Computed values

isolated Mo adatom on Cu(100) under 1.5% biaxial tensile strain by transition-state theory on PBEsol with r²SCAN+rVV10's prefactor (remark: not checked against measurements; the prefactor is assumed, and may be tenfold off) -> rate per path of exchange with a surface atom (25 °C) 800 s⁻¹, rate per path of exchange with a surface atom (100 °C) 66000 s⁻¹, rate per path of exchange with a surface atom (250 °C) 1e+07 s⁻¹, rate per path of exchange with a surface atom (400 °C) 1.6e+08 s⁻¹